Calculated properties

[r²SCAN] InGa4As4Sb (Imm2), (100) slab, thickness t = 4.1 Å: theoretical band gap = 1.28 eV
[r²SCAN] CaV2O5 (Pmmn): largest spin moment on one atom = 0.979 μB
[HSE] Pd2Au8Ag (C2/m): density of states within about 0.4 eV of the Fermi level = 0.244 states/eV per atom
[rev-vdW-DF2] Sn4Zn4Te7Se (Cm): mean distance from Se to its 4 nearest neighbours = 2.975 Å, mean distance from Te to its 4 nearest neighbours = 2.889 Å
[r²SCAN] Mg4VO5 (I4/m), (001) slab, thickness t = 6.4 Å (remark: not the ground state): net moment = 0.30 μB/atom
[HSE06+D3(BJ)] NaH3O2 (Pbca), neutral O vacancy defect (3-fold site), 48-site supercell: theoretical widest gap near the Fermi level = 5.790 eV, theoretical gap between filled and empty levels = 5.790 eV
[GGA-PBEsol] Rb2NaHgF6 (Fm-3m), Ag substituting for Hg, 1 in every 4 substituted (remark: doubtful: the average over energy may be far from the value at the Fermi level itself, and can even change the other way): density of states within about 0.4 eV of the Fermi level = 0.495 states/eV per atom
[HSE] In3Al2AsSb4 (C2), neutral In vacancy (next to 4 Sb), 30-atom cell: theoretical widest gap near the Fermi level = 0.766 eV, theoretical gap between filled and empty levels = 0.000 eV
[HSE] Ca2LaTaN4 (Pmn21): theoretical widest gap near the Fermi level = 3.198 eV, theoretical gap between filled and empty levels = 3.198 eV
[PBEsol+DMFT] Sb2AsS2 (C2/m), Ni substituting for Sb (3-fold site), 1 in 12: largest lasting moment of a d shell in the paramagnet = 0.088 μB, largest instantaneous moment of a d shell = 0.832 μB
[HSE] YS (yttrium monosulfide), (001) film, slab thickness of about 11 Å: theoretical band gap = 0.00 eV
[PBEsol+DMFT] TiAu2 (I4/mmm), Mg substituting for Ti, 1 in every 9 substituted: largest lasting moment of a d shell in the paramagnet = 0.403 μB, largest instantaneous moment of a d shell = 1.684 μB